Formula; Symmetry; System; Functional; Remark; Result
ordered In0.5Al0.5P0.5As0.5; P3m1; under biaxial strain of +1% in the (0001) plane, other dimensions fixed; GW (G0W0 from PBE); -; computed smallest direct gap 1.829 eV
ordered CoGe0.4Si0.6; P4/mmm; (001)-plane biaxial strain: +2.25%; GGA-PBEsol; -; strain normal to the (001) plane -3.468 %
YAl2GaN4; I4/mmm; -; GGA-PBEsol; -; "density 5.307 g/cm³; mean distance to the nearest neighbour 2.033 Å; lattice constant a 4.505 Å; lattice constant c 8.283 Å; mean distance from the Al site to its 6 nearest neighbours 2.195 Å"
Zr2TiO6; I4/mmm; -; r2SCAN meta-GGA; -; "lattice constant a 3.537 Å; lattice constant c 15.02 Å; density 5.767 g/cm³; mean distance to the nearest neighbour 2.156 Å"
Nb2CN; R-3m; -; GGA-PBEsol; -; computed band gap 0.00 eV
SrSnO2S; P4/mmm; at 3 GPa; GGA-PBE; -; volume 17.6 Å³ per atom
Ba3ReH7; P63/mmc; with the lattice vectors of Ca3ReH7; GGA-PBEsol; -; "mean distance to the nearest neighbour 1.952 Å; mean distance from the Ba site to its first shell of neighbours 2.484 Å"
MgPd6Au; P4/mmm; (110)-plane biaxial strain: +1.5%; EAM (force field); -; volume 15.9 Å³ per atom
La2LuAlO6; P4/mmm; -; r2SCAN meta-GGA; -; "density 7.340 g/cm³; mean distance to the nearest neighbour 2.102 Å; lattice constant a 4.074 Å; lattice constant c 7.849 Å; mean distance from the Lu site to its 6 nearest neighbours 2.074 Å"
ScAu2NiO4; P-3m1; -; MACE-MPA-0 (machine-learned potential); "not the ground state; without LO-TO splitting"; highest zone-center phonon 609 cm⁻¹
CaPbSn2O6; P4/mmm; -; r2SCAN meta-GGA; -; electron effective mass 0.27 electron masses
Th3Ge2; P4/mbm; -; rev-vdW-DF2; -; density of states within about 0.2 eV of the Fermi level 0.899 states/eV per atom